| Formula | Space group | System | Functional | Remark | Result |
|---|---|---|---|---|---|
| Ti₃TaRu₂ | #123 | Ta(Ru)⁰, 24-site supercell, all Δμ = 0 relative to the elemental phases | r²SCAN+SOC | - | ΔEf 2.58 eV |
| rock-salt ZrN | Fm-3m | Rh substituting for Zr, 1 in 16 | BEEF-vdW | doubtful: it includes the strain energy of another functional's geometry | substitutional energy 4.29 eV |
| Nb₇Ru | #139 | (100) slab, film 4.6 angstroms in thickness | r²SCAN | - | surface energy σ 2.39 J m-2 |
| NaBGeO4 | I-4 | Pb substituting for Na, 1 in 8 | WC | - | calculated largest eigenvalue gap in the neighborhood of the Fermi level 3.946 eV; calculated E_gap (HOMO-LUMO) 0.000 eV |
| Ca₃HfZr₂N₆ | #12 | S(N) (next to 3 Ca, 2 Hf and 1 Zr), 1-in-18 replacement | PBEsol | - | substitutional energy 0.23 eV |
| ScHfN₂ | #166 | Va(Sc)⁰, 28-atom host supercell | r²SCAN | - | average displacement of first-nearest-neighbor atoms away from the defect site 0.118 angstrom; largest displacement of a host atom 0.118 angstrom |
| PtNi₂CuAl₄ | #99 | (110) slab, film 10.3 angstroms in thickness | vdW-DF | - | density of states N(E) averaged over approximately EF ± 0.2 eV 0.373 states/eV per atom |
| caesium hexafluorobromate | #148 | - | HSE06 | - | calculated bandgap 5.42 eV |
| LaYBC₂ | #107 | (100) slab, film 11.2 angstroms in thickness | LDA | - | density of states N(E) averaged over approximately EF ± 0.2 eV 0.506 states/eV per atom |
| TiV₂N | #129 | Va(N)⁰, 32-site supercell, all Δμ = 0 relative to the elemental phases | PET-OMat-S (machine-learned potential) | - | ΔEf 3.46 eV |
| YPt5As | P4/mmm | neutral Y vacancy, 28-atom cell | HSE06 | - | density of states N(E) averaged over approximately EF ± 0.4 eV 0.238 states/eV per atom |
| D03 Fe₃Ga | - | - | PBEsol+DMFT | - | maximum dynamically screened moment of a d shell in the paramagnetic state 2.351 μ_B; largest instantaneous d-electron local moment 2.630 μ_B |
| Na₂CdSnSe₄ | #121 | - | HSE06 | - | atomic volume 25.7 Å^3/atom |
| Cu2HfSSe2 | P-1 | neutral Xe interstitial, 24-atom cell | TASK | - | calculated E_gap (HOMO-LUMO) 0.636 eV |
| Ba₂AgZn₄Al₃ | #115 | - | r²SCAN | - | density of states N(E) averaged over approximately EF ± 0.4 eV 0.476 states/eV per atom |
| CsK2Br3 | P-3m1 | neutral Cs vacancy, 24-atom cell | r²SCAN | - | average displacement of first-nearest-neighbor atoms away from the defect site 0.127 angstrom; largest displacement of a host atom 0.128 angstrom |
| VMoRu | #129 | Cr(V), 1-in-8 replacement | r²SCAN | - | substitutional energy 1.21 eV |
| Rb₂HOCl | #11 | (100) slab, film 12.5 angstroms in thickness | r²SCAN+rVV10 | - | calculated Eg^dir 3.783 eV |
| Ta₃NbV | #12 | W(Ta) (next to 2 Nb, 8 Ta and 4 V), 16.7% W-doped | r²SCAN | - | density of states N(E) averaged over approximately EF ± 0.4 eV 1.255 states/eV per atom |
| niobium diselenide | #194 | Sc(Nb) (site 2 of 2), 1-in-12 replacement | rVV10 | - | density of states N(E) averaged over approximately EF ± 0.4 eV 0.625 states/eV per atom |
| PtSSe | #8 | - | HSE06+D3 | - | atomic volume 19.9 Å^3/atom |
| Hf₂CoNi₆ | - | (001) film, ≈12-Å-thick layer with the outermost Ni substituted by Pt, indices in the ordered crystal's lattice basis | r²SCAN | doubtful | workfunction 5.26 eV |
| neptunyl(VI) fluoride | #166 | sheet, layer count 1 | HISS | - | E_vac − E_CBM 5.59 eV |
| Cs₂ThI₆ | #164 | (10-10) slab, film 21.7 angstroms in thickness | r²SCAN | - | ionization potential (IP) 5.85 eV |
| Mg₂SSe | #122 | (110) slab, film 8.2 angstroms in thickness | HISS | - | calculated Eg^dir 4.458 eV |
| La₂Cu₂O₅ | #55 | - | rev-vdW-DF2 | - | density of states N(E) averaged over approximately EF ± 0.4 eV 0.247 states/eV per atom |
| La₃NTe₃ | #12 | P(Te) (next to 5 La and 1 Te), 8.33% P-doped | revM11 | - | calculated largest eigenvalue gap in the neighborhood of the Fermi level 5.816 eV; calculated E_gap (HOMO-LUMO) 5.816 eV; cell spin magnetic moment 1 μ_B; largest on-site spin moment 0.247 μ_B |
| TiMoC₂ | #166 | (10-10) slab, film 3.5 angstroms in thickness | PBEsol | - | workfunction 3.91 eV |
| Cd2HgSe3 | I-4m2 | As substituting for Se (next to 4 Cd), 1 in 15 | r²SCAN | - | substitutional energy 2.17 eV |
| LiSr₄Fe₃O₁₂ | #229 | Va(Fe)⁰, 40-atom host supercell | PBEsol+DMFT | - | maximum dynamically screened moment of a d shell in the paramagnetic state 2.904 μ_B; largest instantaneous d-electron local moment 3.172 μ_B |
| AuAgCuIn | #156 | (11-20) slab, film 7.5 angstroms in thickness | PBEsol | - | surface energy σ 0.73 J m-2 |
| fergusonite yttrium niobate | #15 | Re(Y), 1-in-8 replacement | PBEsol | doubtful: two programs disagree under PBEsol | largest on-site spin moment 1.202 μ_B |